First-principles data

We ran r2SCAN+D3(BJ) on AuAs2OF11 (P1) (close pair) and found that its shortest distance between the two O atoms is 2.412 Å.